A surface Ir atom (bonded to 9 Ir, and to Br of the adsorbate; 1.2 Å below the adsorbate-free surface's top heavy atom) beside adsorbed atomic Br on p(2×2)-O/Ir(111) (0.25 ML, fcc hollow) (coverage 0.98 per nm²) was studied in r2SCAN on r2SCAN+rVV10 geometries, where its Bader charge of Ir (ground state) equals 0.06 e and its Bader charge of Ir (with the core hole, counting its charge) equals -0.11 e.